PET-OMAD-S (machine-learned potential) predicts that PtAlO4 [Cmmm] has an energy relative to the I41md order of 28.30 meV/atom.
MACE-MPA-0+D3(BJ) (machine-learned potential) predicts that ZrSnO4 [Pmm2, no. 25] has an energy relative to the I41md order of -24.05 meV/atom.
DFT-PBEsol gives WSiO4 [Pmmm, no. 47] (Pmm2 order with 50% unlike pairs) (remark: doubtful: a label or description may not fit the structure that was computed) an energy relative to the I41md order of -18.20 meV/atom.
DFT-HSE06 gives GeSnC [F222] (remark: doubtful: it includes the strain energy of another functional's geometry) an energy relative to the I41md order of 3.284 meV/atom.